Simulation summary

ZnIn2TeSe3 [P1]
functional: r2SCAN+rVV10
band center ε_5s − E_VBM of occupied Te states: -10.65 eV
occupation n_5p per Te atom: 4.5
band center ε_5p − E_VBM of occupied Te states: -2.07 eV
occupation n_4p per Se atom: 4.7
band center ε_4p − E_VBM of occupied Se states: -2.52 eV

PtSn3S8 [R-3m]
functional: r2SCAN+rVV10
band center ε_3p − E_VBM of occupied S states: -2.43 eV

In2SnTe [I-42d]
functional: r2SCAN+rVV10
band center ε_5p − E_VBM of occupied Sn states: -2.09 eV
occupation n_5s per Te atom: 1.7
band center ε_5s − E_VBM of occupied Te states: -11.52 eV
occupation n_5p per Te atom: 4.3
band center ε_5p − E_VBM of occupied Te states: -3.03 eV

RbKUCl6 [P-31c]
functional: r2SCAN+U
band center ε_5f − E_VBM of occupied U states: -0.77 eV
occupation n_3p per Cl atom: 5.5
band center ε_3p − E_VBM of occupied Cl states: -2.32 eV